Computed values

[r2SCAN ΔSCF on r2SCAN+rVV10 geometries] bare (-111) surface of monoclinic ZrO2, surface Zr atom (bonded to 6 O and H; 0.9 Å below the adsorbate-free surface's top heavy atom) beside intact adsorbed SiH3(NiPr2), coverage 0.75 per nm² (remark: its lab check passed, but had no case like this; its calibration, in a metal, may not carry over; less sure for a transition metal in a compound): binding energy E_b of the zirconium 3d5/2 level with respect to the vacuum level of the surface without adsorbates (calibrated to one measured line) = 186.33 eV